DFT results

r²SCAN+rVV10 gives a gain peak (mostly the antisymmetric N-H stretch of NH2 bonded to Si) in the infrared difference spectrum (after less before, reacting groups only, field normal to the surface, 20 cm-1 line width) of the step N-H* + SiMe3(NMe2) → N-SiMe3* + HNMe2 on fully passivated Si(100)-2×1 with one NH$_{2}$ on each dimer atom along one side of the row and one H on each along the other (cell area 1.2 nm²) (remark: not checked against measurements; the product may have lower forms) an increase in infrared intensity per cell (equivalent single line of the same height) of 1.8 km/mol.

r²SCAN+rVV10 gives a gain peak (mostly the wag of CH2 bonded to two C) in the infrared difference spectrum (after less before, reacting groups only, field normal to the surface, 20 cm-1 line width) of the step O-H* + Ru(EtCp)(dmpd) → O-Ru(EtCp)* + Hdmpd (dmpd = 2,4-dimethylpentadienyl) on hydroxylated m-HfO$_{2}$($\bar{1}$11) with 2.3 terminal and 2.3 bridging OH groups per nm² (cell area 1.3 nm²) (remark: not checked against measurements; the product may have lower forms) an increase in infrared intensity per cell (equivalent single line of the same height) of 2.8 km/mol.

r²SCAN+rVV10 gives a gain peak (mostly the antisymmetric C-H stretch of CH3 bonded to N) in the infrared difference spectrum (after less before, reacting groups only, field normal to the surface, 20 cm-1 line width) of the step La-O-H* + Hf(NMe2)4 → La-O-Hf(NMe2)3* + HNMe2 (earlier: LaCp3 binds at O-H and loses Cp as CpH, then H2O replaces the grafted group's Cp with OH, releasing CpH (twice)) on alpha-cristobalite SiO$_{2}$ (101) surface carrying 4.9 × 10¹⁴ single silanols/cm² (cell area 1.6 nm²) (remark: not checked against measurements; other bonds also changed, which the equation doesn't show; the product may have lower forms) an increase in infrared intensity per cell (equivalent single line of the same height) of 13 km/mol.

r²SCAN+rVV10 predicts that a gain peak (mostly the antisymmetric deformation of CH3 bonded to Si; the highest in wavenumber of 3 such) in the infrared difference spectrum (after less before, reacting groups only, field normal to the surface, 20 cm-1 line width) of the step SiMe3Cl → SiMe3* + Cl* on clean α-Al$_{2}$O$_{3}$(0001) surface (cell area 1.4 nm²) (remark: not checked against measurements; other bonds also changed, which the equation doesn't show; the product may have lower forms) has an increase in infrared intensity per cell (equivalent single line of the same height) of 1.5 km/mol.

r²SCAN+rVV10 predicts that a gain peak (mostly the symmetric N-H stretch of hydrogen-bonded NH2 bonded to Si) in the infrared difference spectrum (after less before, reacting groups only, field normal to the surface, 20 cm-1 line width) of the step N-H* + SiMe3(NMe2) → N-SiMe3* + HNMe2 on β-Si$_{3}$N$_{4}$(10$\bar{1}$0) with 4.5 NH$_{2}$/nm² and 4.5 NH/nm² (cell area 1.3 nm²) (remark: not checked against measurements; the product may have lower forms) has an increase in infrared intensity per cell (equivalent single line of the same height) of 1.4 km/mol.

r²SCAN+rVV10 predicts that a gain peak (mostly the O-H stretch of weakly hydrogen-bonded OH bonded to three La; the 2nd highest in wavenumber of 3 such) in the infrared difference spectrum (after less before, reacting groups only, field normal to the surface, 20 cm-1 line width) of the step O-H* + HfCl4 → O-HfCl3* + HCl on hydroxylated hexagonal La2O3(0001), with 10.0 OH per nm² (1.2 nm² cell) (remark: not checked against measurements; one of several forms of this termination; the product may have lower forms) has an increase in infrared intensity per cell (equivalent single line of the same height) of 34 km/mol.